## PtFe6Ni7 in No. 123, at 1.5 GPa
DFT-r2SCAN results
density of states within about 0.4 eV of the Fermi level: 0.733 states/eV per atom
spin polarisation near the Fermi level: -57.00 %
largest spin moment on one atom: 2.965 μB

## Zr8Fe3Pt in C222, +2.4% shear strain between [001] and [010]
DFT (LDA) results
density of states within about 0.4 eV of the Fermi level: 1.107 states/eV per atom

## TiWRu3Co2Ni in No. 24
vdW-DF-cx results
density of states within about 0.4 eV of the Fermi level: 1.011 states/eV per atom

## Ti5Ge3Se in No. 193
N12 results
density of states within about 0.4 eV of the Fermi level: 0.605 states/eV per atom

## BaSrZrTaO6 in No. 119
GAM results
density of states within about 0.4 eV of the Fermi level: 0.207 states/eV per atom

## MoIr in Pnma
DFT-r2SCAN results
density of states within about 0.4 eV of the Fermi level: 0.755 states/eV per atom
energy relative to the Pmma structure: 41.24 meV/atom

## Y3Pd2Al7 in R-3m, +1% uniaxial strain along [0001]
rMS-RPBEl results
density of states within about 0.4 eV of the Fermi level: 0.467 states/eV per atom
energy relative to the unstrained cell: 0.825 meV/atom
uniaxial stress, positive in tension: 1.562 GPa

## BiNi8CuSn2 in No. 156
DFT-HSE06 results
density of states within about 0.4 eV of the Fermi level: 0.431 states/eV per atom

## Lu2Zn3Si in Fmmm, on the lattice of Sc2Zn3Si
DFT-r2SCAN results
density of states within about 0.4 eV of the Fermi level: 0.436 states/eV per atom

## MgAu4Sb2 in No. 136
DFT-PBEsol results
density of states within about 0.4 eV of the Fermi level: 0.294 states/eV per atom

## In2Tl2Al3Bi7 in R3m
DFT (LDA) results
density of states within about 0.4 eV of the Fermi level: 0.157 states/eV per atom

## Ru5Co2 in No. 12, 120° spiral spin structure
DFT-PBEsol results
density of states within about 0.4 eV of the Fermi level: 1.381 states/eV per atom
largest spin moment on one atom: 0.885 μB
energy relative to the parallel start: 115.3 meV per Co atom

## Sc8AlInBi2N4 in No. 44
DFT-r2SCAN results
density of states within about 0.4 eV of the Fermi level: 0.459 states/eV per atom

## BaPtSn in No. 198
DFT-PBEsol results
density of states within about 0.4 eV of the Fermi level: 0.332 states/eV per atom

## As2TeSeBr2 in No. 8
DFT (LDA) results
density of states within about 0.4 eV of the Fermi level: 0.226 states/eV per atom

## MgFeIr in Imma, spins up-down-up-down
DFT-PBEsol results
density of states within about 0.4 eV of the Fermi level: 1.007 states/eV per atom
largest spin moment on one atom: 2.213 μB
energy relative to the parallel start: 50.62 meV per Fe atom